gaseous CoH(iPr-amd)⁺, quintet, cation of: (N,N'-diisopropylacetamidinato)hydridocobalt | r2SCAN-D4//ωB97X-D3(BJ) (remark: the singlet is spin-contaminated, so the true gap may differ much; a ground state's spin is unsure) | spin-splitting energy E_singlet − E_quintet (no ZPE): 0.28 eV
gaseous MoCl3(NCMe)2⁻, quintet, in loosely held pieces, anion of: bis(acetonitrile)trichloromolybdenum | B2GP-PLYP-D3(BJ)//ωB97X-D3(BJ) (remark: the singlet is spin-contaminated, so the true gap may differ much; a ground state's spin is unsure) | spin-splitting energy E_singlet − E_quintet (no ZPE): 0.17 eV